Simulation summary

With r2SCAN, we obtain for an extra Ca atom in fluorosilicate glass (SiOF) with 7% F (charge 0, mean over cells' lowest sites) (remark: the glass is a bond-switching model) a q_Bader(Ca) of 1.68 e and a total magnetization of 0 μB.
Calculations on a calcium–fluorine divacancy (Va_{Ca}–Va_{F}) in calcium fluoride [Fm3̄m] (charge -1, atom: Ca with 7 F at 2.22 to 2.35 Å, 2.5 Å from the defect) with r2SCAN yield a Ca Bader charge q (ground state) of 1.67 e and a shift in the QTAIM atomic charge of Ca from its value in the defect-free crystal of -0.02 e.
Calculations on 1H-MoS₂ monolayer, free-standing, with two side-by-side S vacancies in the upper S plane and one Ca atom (relaxed adsorption geometry, approach from above) with r2SCAN+rVV10 yield a q_Bader(Ca) of 1.48 e, a Hirshfeld magnetic moment of Ca of 0.01 μB, a total magnetization of 0 μB, a shortest Ca-S distance of 2.87 angstrom and a shortest Ca-Mo distance of 3.07 angstrom.
Calculations on Ca adatom on free-standing graphene with a H-passivated six-atom pore (one ring missing), one H on each of the 6 rim atoms (in its adsorbed configuration) with r2SCAN+rVV10 yield a q_Bader(Ca) of 1.07 e, a Hirshfeld magnetic moment of Ca of 0.41 μB, a total magnetization of 0 μB and a shortest Ca-C distance of 2.46 angstrom.
Calculations on Ca/1H-WSe₂ free-standing monolayer with one Se2 double vacancy, both Se atoms of a column removed (one Ca atom) (in its adsorbed configuration) with r2SCAN+rVV10 yield a q_Bader(Ca) of 1.45 e, a Hirshfeld magnetic moment of Ca of 0.00 μB, a total magnetization of 0 μB, a shortest Ca-W distance of 3.07 angstrom and a shortest Ca-Se distance of 3.15 angstrom.
With r2SCAN+rVV10, we obtain for one calcium atom on an unsupported, defect-free monolayer of 1T-HfSe₂ (in its adsorbed configuration) a q_Bader(Ca) of 1.49 e and a shortest Ca-Se distance of 2.69 angstrom.
With r2SCAN, we obtain for an extra Ca atom in H-free amorphous silicon oxycarbide with 9% C (q = +2, ensemble mean over amorphous models, lowest-energy site in each) (remark: the glass is a bond-switching model) a q_Bader(Ca) of 1.72 e and a total magnetization of 0 μB.
With rev-vdW-DF2, we obtain for one Ca atom on defect-free freestanding single-layer 1H-NbS₂ (in its adsorbed configuration) a q_Bader(Ca) of 1.46 e, a Hirshfeld magnetic moment of Ca of 0.00 μB, a total magnetization of 0 μB and a shortest Ca-S distance of 2.57 angstrom.
With r2SCAN+rVV10, we obtain for single Ca atom on Se-deficient freestanding monolayer GaSe, one Se atom removed from the top surface (as adsorbed, bottom-side approach) a q_Bader(Ca) of 1.48 e, a Hirshfeld magnetic moment of Ca of 0.00 μB, a total magnetization of 0 μB and a shortest Ca-Se distance of 2.70 angstrom.
Calculations on interstitially incorporated Ca in amorphous AlN (charge state q = +2, arithmetic mean over cells) with r2SCAN (remark: a learned potential made the glass) yield a Bader atomic charge of Ca at the TS of the hop of 1.41 e, a M_tot (migration transition state) of 0 μB, a nearest-neighbor distance of Ca at the transition state of migration of 2.14 angstrom and a strain energy of the glass at the transition state of migration of 4.96 eV.
With r2SCAN, we obtain for an extra Ca atom in amorphous InGaZnO4 (charge +2, mean over cells) (remark: a learned potential made the glass) an atoms-in-molecules charge of Ca in the pre-migration state of 1.61 e, a N↑ − N↓ in the initial state of migration of 0 μB, a distance between Ca and the closest neighboring atom in the initial configuration for migration of 2.25 angstrom and an elastic strain energy of the glass network at the start of migration of 2.89 eV.
With r2SCAN, we obtain for one additional Ca atom in an sp²-bonded amorphous BN network (q = +2, ensemble mean over amorphous models, lowest-energy site in each) (remark: the glass is a bond-switching model) a q_Bader(Ca) of 1.61 e and a total magnetization of 0 μB.
Calculations on Ca on Ga's site at the I2 stacking fault on (0001) in GaN [P63mc] (charge -1) with r2SCAN yield a QTAIM charge of Ca in the site adjacent to the fault plane of 1.43 e, a shortest interatomic distance from Ca at the site adjacent to the fault plane (closest site) of 2.211 angstrom, a Bader charge of Ca far from the fault of 1.44 e and a Ca nearest-neighbour distance far from the fault plane of 2.215 angstrom.
Calculations on one Ca atom adsorbed on free-standing monolayer h-BN with a six-atom (one-ring) hole whose 6 rim atoms are each capped by one H (in its adsorbed configuration) with r2SCAN+rVV10 yield a q_Bader(Ca) of 0.24 e, a Hirshfeld magnetic moment of Ca of 0.00 μB, a total magnetization of 0 μB and a shortest Ca-N distance of 2.76 angstrom.
With r2SCAN, we obtain for a single interstitial Ca atom in a-SiBCN:H with 8% H (q = 0, ensemble mean over amorphous models, lowest-energy site in each) (remark: the glass is a bond-switching model; the guest binds to a flaw of the glass in some cells) a q_Bader(Ca) of 1.57 e and a total magnetization of 0 μB.
With r2SCAN, we obtain for interstitially incorporated Ca in amorphous Al₂O₃ (charge state q = +2, arithmetic mean over cells) (remark: a learned potential made the glass) an atoms-in-molecules charge of Ca in the pre-migration state of 1.60 e, a N↑ − N↓ in the initial state of migration of 0 μB, a distance between Ca and the closest neighboring atom in the initial configuration for migration of 2.24 angstrom and an elastic strain energy of the glass network at the start of migration of 2.46 eV.